Calculated properties

We ran DFT (r2SCAN) on a (010)-oriented surface of Ca2GaAl2 (space group C2/m) (6.7 Å film) and found that its surface energy is 0.94 J/m².

When Pt substituting for Cu in Cu2In2Sb (space group C2/m) (1 in 12) is calculated with DFT-LDA (remark: doubtful: it includes the strain energy of another functional's geometry), the substitution energy is -1.00 eV.